CuGaCl4 in I-4, +1% biaxial strain in the (001) plane by DFT-r2SCAN → E_strain 0.135 meV per atom, average in-plane stress (tensile positive) 0.087 GPa
CuAu-ordered CuInS2 in P-4m2, (110) biaxial strain, ε = -1.5% by SevenNet-l3i5+D3(BJ) (machine-learned potential) → E_strain 1.716 meV per atom, average in-plane stress (tensile positive) -0.895 GPa
B-V2O5, applied [001]–[010] shear of +4.5% by DFT-PBEsol → E_strain 3.255 meV per atom, shear stress τ 2.292 GPa
BiInO3 in Pna21, (010) biaxial strain, ε = +1.5% by DFT-r2SCAN → E_strain 3.373 meV per atom, average in-plane stress (tensile positive) 2.499 GPa
Ir6Zn3Al2Ga in Immm, applied [001]–[010] shear of +3.6% by SevenNet-l3i5 (machine-learned potential) → E_strain 4.629 meV per atom, shear stress τ 2.981 GPa
AlGaSb2O8 in P2, (001) biaxial strain, ε = -0.5% by DFT-PBEsol → E_strain 0.597 meV per atom, average in-plane stress (tensile positive) -1.864 GPa
Ga2Al2As3Sb in C2, (001) biaxial strain, ε = -3% by GFN1-xTB (tight binding) → E_strain 12.15 meV per atom, average in-plane stress (tensile positive) -2.793 GPa
ordered Ga0.5Al0.5P in P-4m2, applied [100]–[001] shear of +6.75% by DFT-r2SCAN → E_strain 20.24 meV per atom, shear stress τ 4.705 GPa
ordered GaTe0.5Se0.5 in R3m, under biaxial strain of +3% in the (0001) plane, other dimensions fixed by DFT (LDA) → E_strain 14.77 meV per atom, average in-plane stress (tensile positive) 2.907 GPa
Sn2PbGeSe2Te2 in Pm, (001) biaxial strain, ε = -0.8% by DFT (LDA) → E_strain 0.933 meV per atom, average in-plane stress (tensile positive) -0.684 GPa
wurtzite GaAs in P63mc, -1.5% biaxial strain in the (11-20) plane, other dimensions held by DFT (LDA) → E_strain 6.151 meV per atom, average in-plane stress (tensile positive) -2.987 GPa
chalcopyrite CuBS2, (100) biaxial strain, ε = +0.75% by DFT-r2SCAN → E_strain 0.926 meV per atom, average in-plane stress (tensile positive) 1.399 GPa
AgTaCl6 in R-3, (0001) biaxial strain, ε = -0.75% by BEEF-vdW → E_strain 0.527 meV per atom, average in-plane stress (tensile positive) -0.228 GPa
half-Heusler ZrCoBi, +2% strain along the [110] axis, no transverse cell relaxation by DFT (LDA) → E_strain 5.332 meV per atom, stress along the uniaxial loading direction (positive for tension) 4.408 GPa
BeZnS2 in R3m, (0001) biaxial strain, ε = -0.8% by DFT-r2SCAN → E_strain 1.399 meV per atom, average in-plane stress (tensile positive) -1.502 GPa
BeCd2ZnS4 in R3m, -2.4% uniaxial strain along [11-20] by DFT-r2SCAN → E_strain 2.408 meV per atom, stress along the uniaxial loading direction (positive for tension) -1.553 GPa